When wurtzite GaN with 16.7% Nd on the cation sublattice (unstressed, one Ga<sub>40</sub>Nd<sub>8</sub>N<sub>48</sub> SQS, +P to −P along the lowest unconstrained path located, 48 f.u. switched) is calculated with HSE06 on r²SCAN+rVV10 geometries (remark: 4f levels left out), the theoretical E<sub>g</sub> (at the transition state) is 2.60 eV.
We ran r²SCAN with HSE06 band edges + a polaron self-interaction correction on Ca replacing In in ordered In<sub>0.125</sub>Al<sub>0.875</sub>N (#8) (chemically ordered alloy) (remark: such peaks were too low in GaN; this method missed its lab check on levels) and found that its free-to-bound emission peak (radiative electron capture, initial q = 0) is 2.32 eV.
We ran ωB97M-V//ωB97X-D3(BJ) on the gas-phase dissociation CuCp(PF3)⁻ → Cu(PF3) + Cp⁻ (remark: not checked against measurements) and found that its dissociation energy at 0 K is 2.31 eV.
We ran HSE06 on r²SCAN geometries on Ru_i in amorphous Si<sub>2</sub>N<sub>2</sub>O (average of the lowest-energy sites of the cells) (remark: not checked against measurements; a learned potential made the glass; the guest binds to a flaw of the glass in some cells) and found that its (2+/1+) CTL above the VBM is 0.98 eV, its (1+/0) CTL above the VBM is 1.52 eV and its (0/1-) CTL above the VBM is 2.48 eV.
We ran scalar-relativistic MP2 on a pair of neutral Cl and K atoms in vacuum (lowest-lying state found, measured from the free-atom dissociation limit) (remark: not checked against measurements) and found that its two-body interaction energy at 1.6 Å separation is 8.878 eV, its two-body interaction energy at 1.8 Å separation is 2.189 eV, its two-body interaction energy at 2 Å separation is -1.477 eV and its two-body interaction energy at 2.2 Å separation is -3.312 eV.
When the process AlCl₂(OCH₂CF₃)(g) + e⁻ → AlCl(OCH₂CF₃)(g) + Cl⁺(g) + 2e⁻ is calculated with ωB97M-V//ωB97X-D3(BJ) (remark: not checked against measurements), the thermochemical threshold at 0 K is 18.19 eV.
We ran harmonic transition-state theory on RPBE//rev-vdW-DF2 on Ti(CH<sub>3</sub>)<sub>2</sub>* + H* -> Ti(CH<sub>3</sub>)* + CH<sub>4</sub>* on N/Ti-terminated TiN (100) (remark: only an estimate, as no saddle converged) and found that its base-10 logarithm of the per-site reverse rate constant in s⁻¹ at 300 °C and unit coverages is 12.7.
When the gas-phase dissociation RuMe(CO) → Ru(CO) + CH3 is calculated with PBE0-D3(BJ)//ωB97X-D3(BJ) (remark: not checked against measurements), the BDE at 0 K is 2.28 eV.
When polar orthorhombic HfO<sub>2</sub> (space group 29) with cation-site Cr at 6.25% and compensating O vacancies on 1.56% of the O sublattice (zero external stress, one Hf<sub>30</sub>Cr<sub>2</sub>O<sub>63</sub> SQS supercell, one domain, index 1 for the long axis and 3 for the polar axis, pointing along P relative to fluorite) is calculated with r²SCAN+rVV10 (remark: not checked against measurements), the stiffness tensor element c<sub>44</sub> is 94 GPa, the stiffness tensor element c<sub>55</sub> is 85 GPa and the stiffness tensor element c<sub>66</sub> is 131 GPa.
We ran RPBE//r²SCAN+rVV10 on the reaction 1/2 I2(g) → I(surface) on initially clean Cu(110) after adsorption of 11.2 I atoms per nm² (periodic surface cell, 0.72 nm² in area) (remark: r2SCAN+rVV10 missed its lab check; a rebuilt layer, which a real surface needn't reach) and found that its integral reaction energy at this coverage, averaged from zero coverage is -0.75 eV and its mean energy of reaction for raising the coverage from 8.4 per nm² to this value is -0.48 eV.
When Si-H bond breaking by aqueous HF<sub>2</sub>⁻ etchant on silicon (Si(SiH<sub>3</sub>)F<sub>2</sub>-H cluster model) (1 M etchant, 3 more waters treated explicitly, associative channel) is calculated with ωB97M-V/SMD//B3LYP-D4 (remark: this method missed its lab check; the change with temperature is unreliable), the overall free-energy barrier ΔG‡ (80 °C, largest climb from the reactants or any earlier minimum) is 40.3 kJ mol⁻¹ and the common logarithm of the transition-state theory (TST) rate per bond per second in 1 molar etchant at 80 °C is 6.9.
When trimethylaluminium adsorbed on a full inhibitor layer of (dimethylamino)trimethylsilane (bound by SiMe3(NMe2) → SiC5H14N* + ½ H2; 1.9 per nm²), less one molecule per cell, on Ru(0001) (clean surface) (at a gas pressure of 10 Pa, in a 1.57 nm² simulation cell) is calculated with transition-state theory on optB88-vdW//r²SCAN+rVV10 (remark: not checked against measurements; with estimated vibrations), the log10(equilibrium coverage) of the molecularly adsorbed species at 250 °C, as a fraction of sites and with reactions neglected is 0.0.
We ran scalar-relativistic r²SCAN on an isolated pair of neutral Mg and Sc atoms (lowest electronic state found, the interaction energy over the bare nuclei's repulsion) (remark: not checked against measurements) and found that its screening function at an interatomic distance of 0.45 Å is 0.101, its screening function at an interatomic distance of 0.5 Å is 0.0822, its screening function at an interatomic distance of 0.6 Å is 0.0568, its screening function at an interatomic distance of 0.7 Å is 0.0418, its screening function at an interatomic distance of 0.8 Å is 0.0323 and its screening function at an interatomic distance of 0.9 Å is 0.0255.
When the gas-phase dissociative ionization e⁻ + Ga(OEt)2 → Ga(OEt) + OEt⁺ (rearranged) + 2 e⁻ is calculated with ωB97M-V//ωB97X-D3(BJ) (remark: not checked against measurements), the thermochemical threshold at 0 K is 7.66 eV.
We ran r²SCAN+rVV10 on one O2 molecule on free-standing graphene with a six-atom hole (one ring) whose 6 rim atoms are replaced by N (at the transition state for passing through) and found that its distance between the center of mass and the sheet midplane is 0.01 Å, its in-plane distance from the molecule's centre of mass to the defect centre is 0.00 Å, its acute angle between the molecule's axis and the sheet's normal is 0 degrees, its q<sub>Bader</sub>(molecule) is 0.00 e, its minimum molecule–sheet distance d(O_mol–N_sheet) is 2.91 Å and its O-O bond length in the molecule is 1.213 Å.
When W_Mo defect in a free-standing 2H-MoSe<sub>2</sub> monolayer is calculated with r²SCAN+rVV10 (remark: not checked against measurements), the formation energy in the neutral charge state with bulk bcc W and bcc Mo as references is 0.41 eV.
When fluorine trapped by the nickel vacancy in Ni-Al compound Ni<sub>3</sub>Al (#221) (fluorine with 1 Al and 2 Ni in its coordination shell) is calculated with RPBE on rescaled r²SCAN geometries (remark: not checked against measurements; run without spin, though r2SCAN would give the crystal moments), the ZPE-uncorrected E<sub>bind</sub>(F_i–vacancy) with attraction taken as positive is 2.33 eV and the trapping energy of interstitial fluorine at the vacancy (positive if trapping is favourable, including r2SCAN zero-point energy) is 2.37 eV.
When gaseous GeMe2(tBu) (name: (tert-butyl)dimethylgermanium) is calculated with r²SCAN-D4//ωB97X-D3(BJ) (remark: not checked against measurements), the vertical ionisation energy (VIE) is 7.08 eV, the adiabatic ionization energy is 6.19 eV, the EA_v is 0.55 eV, the electron affinity E(optimized neutral) − E(optimized anion) is 1.25 eV and the vertical electron detachment energy of the anion is 1.71 eV.
When Cl atom elimination from OsO<sub>2</sub>Cl<sub>2</sub> upon gas-phase electron capture to leave the OsO<sub>2</sub>Cl⁻ anion is calculated with ωB97M-V//ωB97X-D3(BJ) (remark: not checked against measurements), the thermochemical threshold at 0 K is -0.43 eV.
We ran harmonic transition-state theory on r²SCAN+rVV10//rev-vdW-DF2 on the reaction SiCl* + H* → HCl* + Si* on Ru/Si-terminated CsCl-type RuSi(110) (remark: the same calculation in rev-vdW-DF2 missed its lab check on barriers) and found that its log10 of the forward rate constant in s⁻¹ at 200 °C, per site at unit coverages is -5.7, its log10 of the forward rate constant in s⁻¹ at 300 °C, per site at unit coverages is -2.4, its log10 of the forward rate constant in s⁻¹ at 400 °C, per site at unit coverages is -0.1 and its base-10 logarithm of the per-site reverse rate constant in s⁻¹ at 300 °C and unit coverages is 10.9.
When the F interstitial complexed with F replacing O in monoclinic HfO<sub>2</sub> (#14) (charge +1, spin 1/2, on the O site with 3 Hf at a mean 2.08 Å, about C1 symmetry, nucleus: Hf with 7 O at 2.06 to 2.20 Å, 2.16 Å from the atom with the most spin) is calculated with DD-PBE0 on HSE06 geometries (remark: a lower, rearranged state exists), the N↑ − N↓ in the atom's Voronoi cell is -0.015 electrons.
When the gas-phase reaction ZrCl4(NHMe2) → ZrCl4 + HNMe2 is calculated with a collision-limit estimate on CCSD(T)//PBE0-D3(BJ) (remark: not checked against measurements), the maximum possible log10 k∞ at 200 °C, k∞ in s⁻¹ is 6.0, the maximum possible log10 k∞ at 300 °C, k∞ in s⁻¹ is 8.1 and the maximum possible log10 k∞ at 400 °C, k∞ in s⁻¹ is 9.6.
We ran ωB97M-V/SMD//B3LYP-D4 on the fifth transition state in the aqueous cleavage of the Si-O bond of SiF3-OSi(NH2)3 (a cluster model of silicon oxynitride) by HF (3 further explicit waters, etchant at 1 mol/L, associative path; at this point: Si-O breaks) and found that its Wiberg bond index of the Si–O bond to the leaving group is 0.13, its q<sub>IAO</sub>(central Si) is 2.01 e and its IAO partial charge of the leaving oxygen atom is -0.88 e.
When the gas-phase reaction ScCp2(NMe2) → ScCp2 + NMe2 is calculated with a collision-limit estimate on r²SCAN-D4//PBE0-D3(BJ) (remark: not checked against measurements), the maximum possible log10 k∞ at 200 °C, k∞ in s⁻¹ is -12.3, the maximum possible log10 k∞ at 300 °C, k∞ in s⁻¹ is -6.6 and the maximum possible log10 k∞ at 400 °C, k∞ in s⁻¹ is -2.7.
When an N atom (in C6H18N3Si; bonded to 2 C and Si; accepting an H bond from O) of the adsorbed product of the step O-H* + SiH(NMe2)3 → O-Si(NMe2)3* + H2 on α-cristobalite SiO<sub>2</sub>(101) slab with single (Q3) silanols at a coverage of 4.9 nm⁻² (adsorption density 0.61 nm⁻²) is calculated with PBEsol ΔSCF on r²SCAN+rVV10 geometries (remark: not checked against measurements; the product may have lower forms), the ΔBE(N 1s) vs. N bonded to 2 C and Si in SiH(NMe2)3(g) is 0.56 eV.
We ran transition-state theory with Eckart tunneling on CCSD(T)//ωB97X-D3(BJ) on the gas-phase reaction between GeCl<sub>4</sub> and SiH<sub>3</sub> yielding GeCl<sub>3</sub> and SiH<sub>3</sub>Cl by abstraction (remark: this method's rates of abstraction were about tenfold off measurements; its basis overbinds saddles with such heavy atoms, so the barrier is probably too low) and found that its log10 rate constant (cm3 molecule-1 s-1, 100 °C, high-P limit) is -17.2, its log10 rate constant (cm3 molecule-1 s-1, 200 °C, high-P limit) is -16.1, its log10 rate constant (cm3 molecule-1 s-1, 300 °C, high-P limit) is -15.4 and its log10 rate constant (cm3 molecule-1 s-1, 400 °C, high-P limit) is -14.9.
When the reactant complex of the gas-phase abstraction Cu(iPr-amd) + OH → Cu(CH3CH(CH2)NC(CH3)NCH(CH3)CH3) + H2O (doublet; iPr-amd: N,N'-diisopropylacetamidinate) is calculated with ωB97X-D3(BJ), the length of the C–H bond that is cleaved in the reaction is 1.10 Å, the Mayer bond order of the C–H bond broken in the reaction is 0.96, the separation of the oxygen and hydrogen atoms between which the reaction forms a bond is 3.42 Å and the Mayer bond index of the O-H bond that the reaction creates is 0.00.
We ran PBEsol on HSE06 geometries on the model's 11 O atoms bonded to two Hf and one Si in the amorphous SiO2 in a stack of all-amorphous HfO<sub>2</sub>-on-SiO<sub>2</sub> stack (remark: atoms' shifts narrowly missed their lab check; one small model of the interface; includes this model's interface dipole) and found that its mean O 1s chemical shift (initial state) from the average binding energy in the bulk-like region of the amorphous HfO<sub>2</sub> is 0.24 eV, its lower end of the range of initial-state O 1s binding energy shifts from the average line inside the amorphous HfO<sub>2</sub> is 0.01 eV and its highest initial-state contribution to the oxygen 1s binding-energy shift relative to the mean line inside the a-HfO<sub>2</sub> is 0.67 eV.
We ran r²SCAN+rVV10 on rutile-type TiO<sub>2</sub> (sp. gr. P42/mnm, zero applied stress) (remark: not checked against measurements) and found that its mean bond distance around Ti is 1.954 Å, its shortest Ti–X bond (X = any bonded atom) is 1.945 Å, its CN_eff(Ti) is 6, its maximum atomic displacement of Ti relative to its ideal position is 0.00 Å and its maximum atomic displacement of O relative to its ideal position is 0.00 Å.
When t-Hf<sub>0.5</sub>Zr<sub>0.5</sub>O<sub>2</sub>:Al (P42/nmc) with 6.25% Al on the cation sublattice and 1.56% charge-compensating V_O on the O sublattice (epitaxially strained to the (111) plane of the polar phase at -1% biaxial strain, in its own lowest-energy orientation, single Hf<sub>15</sub>Zr<sub>15</sub>Al<sub>2</sub>O<sub>63</sub> SQS) is calculated with DFT-r2SCAN (remark: not checked against measurements; the tetragonal cell is distorted, and is tetragonal only on average), the theoretical E<sub>g</sub> (counting any defect levels) is 4.55 eV.
We ran DFT-PBEsol on off-center O on the Ni site in Ni-Al compound Ni<sub>2</sub>Al<sub>3</sub> (#164) (remark: not checked against measurements) and found that its formation energy above that of the most favorable O site, at the Ni-rich extreme where the formation energy of a native defect falls to zero is 0.00 eV, its formation energy above that of the most favorable O site, at the Al-rich extreme where the formation energy of a native defect falls to zero is 0.00 eV and its defect formation energy relative to the lowest-energy O site, with chemical potentials halfway between their extremes is 0.00 eV.
We ran ωB97X-D3(BJ) on the pre-reaction complex for the gas-phase abstraction reaction SiH(CH<sub>3</sub>)<sub>3</sub> + O → SiH(CH<sub>2</sub>)(CH<sub>3</sub>)<sub>2</sub> + OH (triplet state) and found that its S<sub>rel</sub> (298 K, 1 bar, separated reactants as zero) is -88.5 J/(mol K), its total Hirshfeld charge of the reactant 1 fragment is 0.01 e and its total spin population on the atoms of the first reactant is 0.09.